HSE06 predicts that a (100)-cut slab of IrB (iridium monoboride) (around 8 angstroms thick, outermost iridium swapped out for rhodium) has a density of states N(E) averaged over approximately E_F ± 0.2 eV of 0.391 states/eV per atom.

v2-sregTM gives the (11-20) surface of Ta3WC3 (space group R3m) (4.6 Å film) a density of states N(E) averaged over approximately E_F ± 0.2 eV of 0.481 states/eV per atom.

HSE06 gives the (001) surface of Au5In2 (space group C2/c) (3.8 Å film) a density of states N(E) averaged over approximately E_F ± 0.2 eV of 0.211 states/eV per atom.

r2SCAN gives the (110) facet of Ba2GaSn6 (space group #225) (10.8 Å thick) a density of states N(E) averaged over approximately E_F ± 0.2 eV of 0.584 states/eV per atom.

r2SCAN+rVV10 gives the (010) facet of Co6GaAl5 (space group #65) (6.0 Å thick) a density of states N(E) averaged over approximately E_F ± 0.2 eV of 0.773 states/eV per atom.

r2SCAN+SOC gives the (110) surface of IrRh3 (space group Pmmm) (6.6 Å film) a density of states N(E) averaged over approximately E_F ± 0.2 eV of 1.469 states/eV per atom.

HSE03 predicts that the (010) surface of NbRh (space group P21/m) (11.4 Å film) has a density of states N(E) averaged over approximately E_F ± 0.2 eV of 0.816 states/eV per atom.

HISS predicts that Mo2AlC (space group R3m) has a density of states N(E) averaged over approximately E_F ± 0.2 eV of 0.365 states/eV per atom and a mean carrier speed at the Fermi energy of 6.140 10⁵ m/s.

HSE06 predicts that Pd5Ni (space group #123) has a density of states N(E) averaged over approximately E_F ± 0.2 eV of 0.542 states/eV per atom, a spin polarization P close to the Fermi level of -68.08 % and a largest atomic spin magnetic moment of 1.369 μ_B.

PBEsol gives the (010) facet of AuAg3 (space group #12) (8.6 Å thick) a density of states N(E) averaged over approximately E_F ± 0.2 eV of 0.307 states/eV per atom.

HSE06 predicts that Ba2PtGa (space group #160) has a density of states N(E) averaged over approximately E_F ± 0.2 eV of 0.909 states/eV per atom.

HSE06 predicts that the (010) facet of Sc2Pt4AlSi (space group #38) (8.8 Å thick) has a density of states N(E) averaged over approximately E_F ± 0.2 eV of 0.305 states/eV per atom.

r2SCAN predicts that the (100) facet of TaRh2Al (space group #139) (8.1 Å thick) has a density of states N(E) averaged over approximately E_F ± 0.2 eV of 0.665 states/eV per atom.

PBEsol gives a (001)-cut slab of IrBiO4 (approximately 7 Å thick, indexed in the ordered unit cell, with Sb on the outermost Bi sites) a density of states N(E) averaged over approximately E_F ± 0.2 eV of 0.596 states/eV per atom, a spin polarization P close to the Fermi level of 3.09 % and a largest atomic spin magnetic moment of 0.149 μ_B.

r2SCAN gives the (10-11) facet of WRh3 (space group #194) (6.4 Å thick) a density of states N(E) averaged over approximately E_F ± 0.2 eV of 1.126 states/eV per atom.

HSE12 predicts that the (11-20) facet of RuRh2Pd (space group #166) (6.7 Å thick) (remark: doubtful) has a density of states N(E) averaged over approximately E_F ± 0.2 eV of 0.508 states/eV per atom.

HSE06 gives the (100) facet of MgNb2Ir2 (space group #127) (7.6 Å thick) a density of states N(E) averaged over approximately E_F ± 0.2 eV of 0.648 states/eV per atom.

r2SCAN+rVV10 gives V4MnAl (space group #123) a density of states N(E) averaged over approximately E_F ± 0.2 eV of 1.042 states/eV per atom.

r2SCAN gives the (100) facet of Ni5Ge (space group #12) (7.4 Å thick) a density of states N(E) averaged over approximately E_F ± 0.2 eV of 0.885 states/eV per atom, a spin polarization P close to the Fermi level of -54.18 % and a largest atomic spin magnetic moment of 0.651 μ_B.

r2SCAN+rVV10 gives a two-dimensional crystal of Ti2MnTe6 (space group #12) (1 layer thick) a density of states N(E) averaged over approximately E_F ± 0.2 eV of 0.365 states/eV per atom, a spin polarization P close to the Fermi level of 54.11 % and a largest atomic spin magnetic moment of 3.557 μ_B.

HSE06 predicts that L12 Pt3Sn (space group Pm-3m) has a density of states N(E) averaged over approximately E_F ± 0.2 eV of 0.231 states/eV per atom and a mean carrier speed at the Fermi energy of 3.651 10⁵ m/s.

GAM predicts that the (11-20) facet of YPt2Al (space group #194) (10.8 Å thick) has a density of states N(E) averaged over approximately E_F ± 0.2 eV of 0.510 states/eV per atom.

r2SCAN+D3(BJ) gives the (110) facet of La3Ir3Ga2 (space group #63) (7.8 Å thick) a density of states N(E) averaged over approximately E_F ± 0.2 eV of 0.643 states/eV per atom.

LDA predicts that Cu2Te (space group Cmcm) has a density of states N(E) averaged over approximately E_F ± 0.2 eV of 0.415 states/eV per atom.